Q: What does rev-vdW-DF2 give for monoclinic Cd1 O2 Sn1 (P2_1/m)?
A: The calculated minimum direct band gap is 1.113 eV.

Task: estimate the DFT-r2SCAN result for monoclinic In4 O8 Si1 (C2/m) (pressure: 4.5 GPa).
Answer: calculated minimum direct band gap 2.105 eV

Q: What does WC give for cubic Na2 Nb1 O6 Ta1 (Fm-3m)?
A: The calculated minimum direct band gap is 1.884 eV.

Q: What does HSE06@PBE give for tetragonal Al1 O6 Pb2 Ta1 (P4/mmm) (+1% (001) biaxial strain, out-of-plane dimension fixed)?
A: The calculated minimum direct band gap is 3.005 eV.

Task: estimate the DFT-PBEsol result for YScB4N6 (Cm).
Answer: calculated minimum direct band gap 2.149 eV

Q: What does DFT-HSE06 give for orthorhombic Ge1 O8 Si2 Sn1 (Immm) (lattice fixed to that of TiGeSi2O8)?
A: The calculated minimum direct band gap is 5.146 eV.

Q: What does rev-vdW-DF2 give for monoclinic Al8 S3 Se3 Te2 (Cm)?
A: The calculated minimum direct band gap is 1.211 eV.

Q: What does revPBE give for a two-dimensional structure of tungsten(IV) telluride (WTe2)?
A: The calculated minimum direct band gap is 1.025 eV.